Simulation summary

LiRuAs (space group P4/nmm)
functional: anisotropic Eliashberg theory in PBEsol
superconducting temperature by anisotropic Eliashberg theory: 0.0 K

ZrTcSi (space group P-62m)
functional: anisotropic Eliashberg theory in PBEsol
superconducting temperature by anisotropic Eliashberg theory: 0.0 K

Ca2ZnSi3 (space group Imm2)
functional: anisotropic Eliashberg theory in PBEsol
superconducting temperature by anisotropic Eliashberg theory: 0.5 K

ZrAs (space group Fm-3m)
functional: anisotropic Eliashberg theory in PBEsol
superconducting temperature by anisotropic Eliashberg theory: 6.1 K

D022 TaGa3
functional: anisotropic Eliashberg theory in PBEsol
superconducting temperature by anisotropic Eliashberg theory: 0.0 K

YPdSi3 (space group I4mm)
functional: anisotropic Eliashberg theory in PBEsol
superconducting temperature by anisotropic Eliashberg theory: 4.6 K

AlB2-type ZrB2
functional: anisotropic Eliashberg theory in PBEsol
superconducting temperature by anisotropic Eliashberg theory: 0.0 K

α2-Ti3Al
functional: anisotropic Eliashberg theory in PBEsol
superconducting temperature by anisotropic Eliashberg theory: 0.0 K